amorphous InGaZnO4, Ga atom (bonded to 4 O; to 5 O without the defect; 3.48 Å from the defect) at an O vacancy (charge +2; the missing O was bonded to 1 In, 1 Ga and 1 Zn; nearest metals Ga at 2.1 Å, Zn at 2.1 Å, In at 2.5 Å, Ga at 3.0 Å and Zn at 3.4 Å); HSE06 on r2SCAN geometries (remark: such values missed their lab check; a learned potential made the glass); quadrupole coupling C_Q of ⁷¹Ga: 29.1 MHz